Calculated properties

- Mo3TaSe7Te (space group P3m1), at 4.5 GPa: rVV10 volume 20.7 Å³ per atom
- 21R-carborundum, +3.6% uniaxial strain along [1-100], other dimensions held: PET-OMAD-S+D3(BJ) (machine-learned potential) energy relative to the unstrained cell 18.96 meV/atom, uniaxial stress, positive in tension 16.19 GPa
- Pb4SnSTe4 (space group R-3m), +2% biaxial strain in the (10-10) plane: optB88-vdW energy relative to the unstrained cell 5.544 meV/atom, mean in-plane stress, positive in tension 1.337 GPa
- Au2Nb3 (space group I4/mmm), -2.4% biaxial strain in the (001) plane: HSE lowest optical phonon at the zone centre (negative if imaginary) 95.63 cm⁻¹
- ordered SiSe1.5S0.5 (space group Fmm2): PET-OMAD-S (machine-learned potential) energy of formation 0.11 eV per atom
- NiIr5 (space group P4/mmm): HSE12 density of states within about 0.2 eV of the Fermi level 0.588 states/eV per atom
- CdCs2Cl3I (space group I4mm): LDA shear modulus (Hill average) 6.91 GPa, Young's modulus (Hill average) 18.76 GPa, elastic constant C11 44.63 GPa, elastic constant C12 13.05 GPa, elastic constant C13 11.64 GPa
- ordered LiBa0.5Ca0.5Sb (space group P-3m1): HSE lattice constant a 4.831 Å, lattice constant c 8.270 Å, density 4.320 g/cm³, mean distance to the nearest neighbour 3.004 Å, mean distance from Sb to its 3 nearest neighbours 2.820 Å
- TlIn2RbSe4 (space group P-6m2), +2% biaxial strain in the (10-10) plane: r²SCAN lowest optical phonon at the zone centre (negative if imaginary) 29.49 cm⁻¹, mean electronic relative permittivity 7.571, long-wavelength refractive index (mean over directions) 2.752
- MgPt2CaSr (space group Imm2): r²SCAN (remark: without LO-TO splitting) top optical phonon 286 cm⁻¹
- CaMgYWO6 (space group Cm): HSE volume 12.4 Å³ per atom
- moganite (silicon(IV) oxide): r²SCAN lowest optical phonon at the zone centre (negative if imaginary) 63.10 cm⁻¹, mean electronic relative permittivity 2.375, long-wavelength refractive index (mean over directions) 1.541 [experiment: SiO2 (amorphous): electronic permittivity = 2.25; SiO2 (quartz): refractive index = 1.544 (at 589 nm, single tabulated index)]